Simulation summary

formula & space group & case & theory & remark & result \\
\hline
Pt adatom on free-standing single-layer hexagonal BN with an SW defect & - & adsorbed from above & r2SCAN+rVV10 & this method missed its lab check; the atom heals the defect & height above the mid-plane of the sheet 2.01 Å \\
SiO$_2$ (silicon(IV) oxide) & #152 & α-quartz phase, tensile loading in the [2-1-10] direction, remaining stresses relaxed to zero & DFT-PBEsol & past the peak, where the crystal may have given way; past the first instability in r2SCAN & true stress in tension at 36.2% strain 35.5 GPa \\
HfCl4 adsorbed on Mo(110), with half a layer of O in threefold hollows (2×1) & - & coverage 0.89 per nm², intact & r2SCAN+rVV10 & at best metastable, as a reacted form is lower in r2SCAN+rVV10 & slab deformation energy 0.54 eV; ΔE$_{def}$ of the adsorbate 1.41 eV; interaction energy of adsorbate and substrate frozen in their adsorbed geometries -4.40 eV; non-local dispersion part of the adsorption energy -0.69 eV; ZPE change on adsorption 0.02 eV; highest adsorbate harmonic frequency 373 1/cm \\
vacant O site in amorphous InGaZnO$_4$ & - & - & HSE06 (relaxed in HSE06) & a learned potential made the glass; not checked against measurements; the RPA puts such levels lower in energy; some of its traps are shallow in r2SCAN, and may ionise in a larger cell & SD of the (+2/0) CTL over sites 0.32 eV; σ[ε(+2/0)] over sites, any downhill hops included for each charge state 0.33 eV; std. dev. over sites of the (+2/0) charge-state transition level, both charges at a fixed site 0.33 eV \\
initially bare α-Al2O3(0001), after adsorbing 2.9 HBr per nm² & - & removal of one surface atom as AlBr3(g), 1.37 nm² cell & RPBE//r2SCAN+rVV10 & not checked against measurements; an upper bound & E$_{rem}$, lowest value among the sites found, any ligands sourced from the surface 6.10 eV \\
YNiAl & #189 & structure optimized with r2SCAN & HSE06 + Boltzmann transport with a constant mean free path & not checked against measurements & Δρ$_⊥$/ρ$_0$ (orbital, averaged over three axes, Bλ = 100 T·nm) 1.9 %; Δρ$_⊥$/ρ$_0$ (orbital, averaged over three axes, Bλ = 1000 T·nm) 50 %; relative resistivity change from orbital motion in a longitudinal magnetic field, averaged over three axes at Bℓ = 100 T nm 0.93 %; relative resistivity change from orbital motion in a longitudinal magnetic field, averaged over three axes at Bℓ = 1000 T nm 21 % \\
bare Ir(111) & - & surface Ir atom (bonded to 9 Ir, and to C of the adsorbate; 0.2 Å above the adsorbate-free surface's top heavy atom; one of 2 alike) beside intact adsorbed W(CO)6, coverage 0.98 per nm² & r2SCAN+rVV10 & at best metastable, as a reacted form is lower & smallest bond length d(Ir–Ir) 2.73 Å; maximum bond distance r$_{max}$(Ir–Ir) 2.83 Å; distance from surface Ir to the bonded C atom of the adsorbate 1.95 Å \\
unsupported w-AlN(0001) film (P6_3mc, 2 cation layers) & - & bare, faces named by its polarization as cut & one-shot HSE06 on r2SCAN+rVV10 orbitals and geometries & not checked against measurements; the film left that phase as it relaxed, and what it became depends on the search; the k-mesh can miss a band edge & ionisation energy of the positively polarised face 6.55 eV; ionization energy of the negative polar surface 6.56 eV; P+ surface electron affinity 1.44 eV; electron affinity E$_{vac}$ − E$_C$ on the side with negative bound polarization charge 1.44 eV; computed band gap (counting any surface states) 5.1 eV \\
amorphous WO$_3$ surface bearing 4.1 OH groups per square nanometer, a model of the native oxide on W metal & - & reaction OH* + H2 → H* + H2O, lateral cell area: 1.46 nm² & optB88-vdW//r2SCAN+rVV10 & r2SCAN+rVV10 missed its lab check on barriers; from a constrained structure, not a true saddle; one patch of a glass that a learned potential made & barrier height measured from the adsorbed state 1.72 eV; E$_{TS}$ relative to the separated reactants 1.61 eV \\
amorphous oxide of In and Ga in the atomic ratio 1:1 & - & O atom (of a hydroxyl; neighbours Ga at 1.94 Å (which has 5 O), In at 2.18 Å (6 O), In at 2.54 Å (6 O); H at 1.022 Å; 1.02 Å from the defect) at interstitial H (charge +1; as a hydroxyl; nearest metals Ga at 2.4 Å, Ga at 2.5 Å, In at 2.5 Å, In at 2.6 Å and Ga at 3.1 Å) & r2SCAN with a full core hole & such values missed their lab check; a learned potential made the glass & O K-edge onset energy relative to that of the same atom in the defect-free cell 1.80 eV; change in oxygen K-edge X-ray absorption centroid energy from that of the same atom without the defect 1.21 eV \\
gaseous Zn(OH)(hfac) & - & name: (hexafluoroacetylacetonato)(hydroxo)zinc & ωB97M-V without VV10//ωB97X-D3(BJ) & not checked against measurements & mean static electronic polarizability ⟨α⟩ 14.9 Å3 \\
YNi$_2$Ge$_2$ & #139 & - & DFT-PBEsol & not checked against measurements & spin-summed Fermi surface area 28.1 Å⁻²; ⟨v$_F$⟩ 5.21 ×10⁵ m/s; Fermi-level DOS per atom 0.646 states/(eV atom) \\